Compound  Space group  Case  Method  Remark  Result  lab value
C49-TiSi$_{2}$  -  (010) plane strained biaxially by +1%  vdW-DF-C09  -  density of states within about 0.2 eV of the Fermi level 0.276 states/eV per atom  -
Nb$_{2}$Ta$_{3}$C$_{5}$  C2/m  -  DFT-PBE  -  formation energy -0.65 eV per atom  -
HfZrTi$_{2}$Ge$_{4}$Si$_{4}$  C222  -  DFT-PBEsol  -  density of states within about 0.4 eV of the Fermi level 0.350 states/eV per atom  -
Ag2CuAl  P4/mmm  -  PBE+D3(BJ)  -  density of states within about 0.2 eV of the Fermi level 0.285 states/eV per atom; mean Fermi velocity 11.00 10⁵ m/s  -
ZrSe$_{2}$  Fm$\bar{3}$m  -  DFT-PBEsol  doubtful  density of states within about 0.2 eV of the Fermi level 0.528 states/eV per atom  -
BeY3PS4  P-43m  -  DFT-PBE  -  volume 22.5 Å³ per atom  -
MgCd$_{2}$Zn$_{3}$O$_{6}$  Cm  (100) in-plane biaxial strain of +3.6%, no out-of-plane cell relaxation  DFT (r2SCAN)  doubtful: two programs disagree under PBEsol  energy relative to the unstrained cell 26.97 meV/atom  -
2H-TaS2  P63/mmc  -  PBE+D3(BJ)  -  lattice constant a 3.301 Å; lattice constant c 11.71 Å; density 7.368 g/cm³; mean distance to the nearest neighbour 2.468 Å  a = 3.315, c = 12.1 Å (2s), density = 6.86 g/cm³ (hexagonal)